Ir3Co4Ni in P4mm by r2SCAN meta-GGA => mean density of states in a window of roughly ±0.2 eV centred on EF 1.196 states/eV per atom, near-EF spin polarization -35.32 %, highest spin moment of any atom 2.060 Bohr magnetons